First-principles data

[r²SCAN on r²SCAN+rVV10 geometries] slab model of the orthorhombic Pca21 Hf₀.₅Zr₀.₅O₂ (101) surface (free-standing, 8 cation layers), polar axis c, Hf and Zr in alternate planes, with 5 H2O taken up on each face per 37 Å² cell (remark: the same calculation in r2SCAN+rVV10 missed its lab check; includes the effect of the field from its faces' net charge): energy change from the bare film (per H2O taken up, negative if favorable) = -1.192 eV
[r²SCAN+rVV10] vacuum-separated HfO₂ (110) slab containing 6 cation planes and constructed from the tetragonal structure (space group P42/nmc), indexed on a 3.6 × 3.6 × 5.2 Å cell, with 1 × (3 O replaced by 2 N) on each face per 26 Å² cell (remark: not checked against measurements; it may have no barrier to the lower form; the bare film was held to its symmetry; only metastable): energy change from the bare film (per 3 O replaced by 2 N, taking up NH3 and giving off H2O, negative if favorable) = 4.910 eV, change in ionisation energy from the bare film (from the bulk band edge, mean of both faces) = 0.20 eV
[r²SCAN on r²SCAN+rVV10 geometries] a free-standing (011) film of 8 cation layers cut from polar orthorhombic (Pca21) ZrO2, polar axis c, with 1 × (O replaced by N on the positive face and O replaced by F on the negative face) per 38 Å² cell (remark: not checked against measurements; rough, as the bare film leaves this phase): energy change from the bare film (per pair of charges put on the faces, taking up HF and NH3 and giving off H2O, negative if favorable) = 1.941 eV